Simulation summary

formula; symmetry; system; method; remark; result
baddeleyite-type HfO2; -; Si_Hf, total spin moment of 1 μB in the +1 charge state and 0 μB in the 0 charge state; HISS; -; "generalised configuration coordinate offset ΔQ between the +1 and 0 charge states 3.44 amu^½ Å; max. atomic displacement, +1/0 0.27 angstrom"
adsorbate-free Sb-terminated Si(001) surface with 2×1 periodicity; -; neutral Sn atom on Si's site, cell cross-section 2.36 nm² parallel to the surface; ωB97M-V//r2SCAN+rVV10; r2SCAN+rVV10 missed its lab check; "segregation energy from layer 9 to layer 2, negative if favorable -0.31 eV; segregation energy from the ninth to the third atomic layer (between the dimer rows), negative if favourable -0.31 eV; fourth-layer segregation energy between the dimer rows, referenced to the ninth layer, negative if favourable -0.21 eV; energy of the atom in the fourth layer under a dimer row relative to the ninth layer 0.13 eV; ΔE_seg (L9 → L6), <0 favourable -0.01 eV"
diffusion of Au along the fcc Cu Σ5 (310)[001] symmetric tilt GB; -; -; DFT (PBEsol); the same calculation in r2SCAN missed its lab check; segregation energy, E_seg, with respect to the most stable bulk site in Cu (negative for attraction) -0.68 eV
ordered Sc0.125Al0.875N; Cm, monoclinic; W_Al, ordered alloy, Wyckoff position 2a, coordinated by 4 N at an average distance of 1.91 Å; HSE06 hybrid DFT; -; "q_max (stable charge states) 3 e; minimum stable charge q_min -2 e"
missing silicon atom near the interface of pseudomorphic Si0.5Ge0.5 on Si(001); -; d_int = 3.5 Å in Si0.5Ge0.5 (interface #1), 1NN shell: 2 Ge, 2 Si; HSE06 hybrid DFT; "one site in one model; shallow levels aren't counted"; "energetically favoured charge state with EF at the top of the Si0.5Ge0.5 valence band 0.00 e; most stable defect charge when the Fermi energy is at the bottom of the Si0.5Ge0.5 conduction band -2 e"
abstraction reaction GaF3 + SiH3 → GaF2 + SiH3F in the gas phase; -; -; transition-state theory with Eckart tunneling on ωB97M-V//ωB97X-D3(BJ); overstated, as the saddle lies below the reactants; "log₁₀ reaction probability per collision (100 °C, high-pressure limit) 0.0; log₁₀ reaction probability per collision (200 °C, high-pressure limit) -0.2; log₁₀ reaction probability per collision (300 °C, high-pressure limit) -0.6; log₁₀ reaction probability per collision (400 °C, high-pressure limit) -1.0"
electron-attachment-induced cleavage of vapor-phase LuH3 into neutral LuH2 and the atomic hydrogen anion; -; -; CCSD(T)//ωB97X-D3(BJ); not checked against measurements; reaction threshold energy from thermochemistry at 0 K 2.37 eV
gas-phase reaction PH2Me → PH2 + Me; -; -; PBE0-D3(BJ); -; "bond dissociation enthalpy at 298 K 295.0 kJ/mol; entropy of reaction at 298 K and 1 bar 149 J/(mol K)"
low-density non-crystalline InGaZnO4 (mass density 4.75 g/cm³); -; "In atom (neighbours O at 2.07, 2.10, 2.11, 2.12 and 2.24 Å; nearest metal Ga at 2.84 Å; 5.09 Å from the defect) at an O vacancy (charge +1; the missing O was bonded to 1 In and 2 Ga; nearest metals In at 1.8 Å, Ga at 1.8 Å, Ga at 2.8 Å, Ga at 3.2 Å and Zn at 3.6 Å)"; HSE06 on r2SCAN geometries; "a learned potential made the glass; this form is never the stable one in HSE06"; "s-orbital spin population in the atom's PAW sphere 0.008 electrons; p-electron spin moment of the atom within its PAW sphere 0.005 electrons; net spin of d character in the atom's projector augmented-wave sphere 0.001 electrons"
AlClI adsorbed on the (110) facet of Al3Ta with Al as the terminating layer; -; -; r2SCAN+rVV10//rev-vdW-DF2; the same calculation in rev-vdW-DF2 missed its lab check; reaction energy to form it from solid aluminum and gaseous HCl, HI and H2 -3.41 eV
amorphous In-Ga-Zn oxide (In:Ga:Zn = 1:3:2); -; "O vacancy holding one H (charge 0; as H on metal; the missing O was bonded to 3 Ga; nearest metals Ga at 1.7 Å, Ga at 2.0 Å, Ga at 2.1 Å, Ga at 3.4 Å and Ga at 3.6 Å)"; HSE06 hybrid DFT; "not checked against measurements; a learned potential made the glass"; E(q) − [E(q+1) + E(q−1)]/2 (positive means charge state q is never stable) 0.59 eV
4H-SiC(0001), with one OH on each top Si atom; -; reaction O-H* + MoOCl4 → O-MoCl4(OH)*, 0.98 nm² cell, gas at 10 Pa; transition-state theory on HSE06-D3(BJ)//r2SCAN+rVV10; "r2SCAN+rVV10 missed its lab check on sticking probabilities; a lower path may exist; an electron probably moves on adsorption; its electronic state is in doubt; on the hexagonally stacked one of this polytype's two terraces; with estimated vibrations"; log10 of the rate constant from the adsorbed state in s⁻¹ at 250 °C -0.9
inverse spinel SnZn2O4; P4122, tetragonal; Al_Zn, lattice site of multiplicity 4 and Wyckoff letter a, bonded to 6 O, bond lengths averaging 2.13 Å; DD-RSH-CAM; -; "closest aluminum–oxygen distance, charge state +1 1.90 angstrom; off-center displacement of Al (charge state +1) 0.06 angstrom"
intermetallic Al6Re; Cmcm, orthorhombic; randomly distributed Al_Re substitutional defects, concentration 43% on the rhenium sublattice, 6.1 per 100 sites overall; r2SCAN on PBEsol geometries; the perfect host distorts too; "estimated relative weight of Al states in the Fermi-level PDOS 60 %; estimated relative weight of Re states in the Fermi-level PDOS 40 %"
OsO3⁺ formation from gas-phase OsO4 (e⁻ + OsO4 → OsO3⁺ + O + 2e⁻); -; -; B2GP-PLYP-D3(BJ)//ωB97X-D3(BJ); "not checked against measurements; spin-contaminated"; reaction threshold energy from thermochemistry at 0 K 16.19 eV
V_O with added H near the a-SiO2/a-InGaZnO4 interface (model 2); -; 0.5 Å from interface 1 on the amorphous InGaZnO4 side; HISS; "one site in one model; shallow levels aren't counted; the passivant doesn't stay bonded at the defect; includes a wider rearrangement of the stack"; "equilibrium charge state for EF = E_VBM of a-InGaZnO4 3 e; most stable charge state when EF lies at the CBM of a-InGaZnO4 1 e"